r2SCAN+rVV10 gives C9H8N4 (P4_2/n, no. 86) a gap slope with pressure of -223 meV/GPa, a calculated gap slope with log volume of 2.42 eV, a calculated least direct gap slope with log volume of 2.42 eV and a hydrostatic bulk modulus of 10.8 GPa.